Computed values

Within HSE06 hybrid DFT, a W substitutional on Zr in cubic HfZrAl4 (space group F-43m, cubic) (1 out of 4) is found to have a substitution energy E_sub of 2.51 eV.
Sn substituting for In in LiInPb2O6 (space group R3) (1 in 4) was studied in r2SCAN meta-GGA, where its substitution energy E_sub equals -0.62 eV.
Within HSE06 hybrid DFT, Cd substituting for Ga (9-fold site) in SrAu6Ga4 (space group P-6m2) (1 in 12) is found to have a substitution energy E_sub of 0.33 eV.
C substituting for N (next to 3 Ga and 3 In) in Sc3In2GaN6 (space group P-3m1) (1 in 18) was studied in DFT (PBEsol), where its substitution energy E_sub equals 3.14 eV.
An Au substitutional on Cd in tetragonal AgCuCdSiS4 (space group I-4, tetragonal) (1 out of 4) was studied in HSE06 hybrid DFT (remark: doubtful: it includes the strain energy of another functional's geometry), where its substitution energy E_sub equals 2.29 eV.
A Br substitutional on I (next to 1 Ca and 2 Sr) in monoclinic SrCaI4 (space group P2/m, monoclinic) (1 out of 16) was studied in rVV10, where its substitution energy E_sub equals -0.48 eV.
Within AM05, a S substitutional on O (site 3 of 4) in beta-Sr2SiO4 (1 out of 16) (remark: doubtful: it includes the strain energy of another functional's geometry) is found to have a substitution energy E_sub of 3.57 eV.
Within OFR2, Zn substituting for Ga in Y2Ir3Ga (space group P63/mmc) (1 in 6) (remark: doubtful: it includes the strain energy of another functional's geometry) is found to have a substitution energy E_sub of 0.75 eV.
Within DFT-LDA, a Be substitutional on S in rhombohedral GaS (space group R-3m, rhombohedral) (1 out of 14) (remark: doubtful: it includes the strain energy of another functional's geometry) is found to have a substitution energy E_sub of 4.18 eV.
Within r2SCAN meta-GGA, Pb substituting for In in Mg7In (space group Fm-3m) (1 in 8) (remark: doubtful) is found to have a substitution energy E_sub of 0.12 eV.
Sb substituting for Se (site 3 of 4) in Ti2WMoSe8 (space group Imm2) (1 in 16) was studied in PET-OMat-S (machine-learned potential) (remark: doubtful: it includes the strain energy of another functional's geometry), where its substitution energy E_sub equals 1.87 eV.
Within HSE06 hybrid DFT, P substituting for N in Ba8AuN2 (space group P-1) (1 in 6) (remark: doubtful: the cells may differ in a second way, such as a distortion that only some of them made, so their differences needn't come from the stated change) is found to have a substitution energy E_sub of -0.89 eV.
A Sc substitutional on Ti in NiAs-type TiSe (space group P6_3/mmc, hexagonal) (1 out of 18) was studied in PET-OMat-S (machine-learned potential), where its substitution energy E_sub equals -0.78 eV.
Ca substituting for Mg (4-fold site) in Mg2SiO4 (space group Cmc21) (1 in 12) was studied in vdW-DF3-opt1 (remark: doubtful: it includes the strain energy of another functional's geometry), where its substitution energy E_sub equals -0.48 eV.
A Pb substitutional on Ga (site 1 of 2) in tetragonal MgScGa6 (space group P4/mmm, tetragonal) (1 out of 24) was studied in PET-MAD-S 1.6 (machine-learned potential), where its substitution energy E_sub equals 0.63 eV.
Within r2SCAN+rVV10, an Al substitutional on Si (site 2 of 3) in tetragonal GeSi7 (space group I-42m, tetragonal) (1 out of 28) (remark: doubtful: it includes the strain energy of another functional's geometry) is found to have a substitution energy E_sub of 0.96 eV.
A Se substitutional on As (site 3 of 3) in monoclinic InGa5PAs5 (space group P2, monoclinic) (1 out of 10) was studied in HSE06 hybrid DFT (remark: doubtful), where its substitution energy E_sub equals 0.67 eV.
A F substitutional on O (site 5 of 5) in triclinic U3H2O10 (space group P-1, triclinic) (1 out of 20) was studied in DFT (PBEsol), where its substitution energy E_sub equals -0.36 eV.
Within PET-OMat-S (machine-learned potential), a Hf substitutional on Y (site 2 of 2) in monoclinic Y2ZnO4 (space group C2/m, monoclinic) (1 out of 8) is found to have a substitution energy E_sub of 0.62 eV.
A Zr substitutional on La (9-fold site) in tetragonal La8As5P (space group I-4, tetragonal) (1 out of 16) was studied in PET-OMat-S (machine-learned potential), where its substitution energy E_sub equals 1.17 eV.
Within mBEEF, a Si substitutional on As (site 3 of 3) in trigonal Al5BN3As3 (space group P3m1, trigonal) (1 out of 12) (remark: doubtful: it includes the strain energy of another functional's geometry) is found to have a substitution energy E_sub of 1.20 eV.
Within PET-MAD-S 1.6 (machine-learned potential), a Bi substitutional on Sb in rhombohedral Mg3Pd4Sb (space group R-3m, rhombohedral) (1 out of 4) is found to have a substitution energy E_sub of 0.79 eV.
A S substitutional on Sb (8-fold site) in monoclinic RbSb (space group P2_1/c, monoclinic) (1 out of 16) was studied in HSE06 hybrid DFT, where its substitution energy E_sub equals -0.38 eV.
Within PET-MAD-S 1.6 (machine-learned potential), a Ti substitutional on Y (next to 6 Se) in cubic Y4Se3S (space group Pm-3m, cubic) (1 out of 16) is found to have a substitution energy E_sub of 2.11 eV.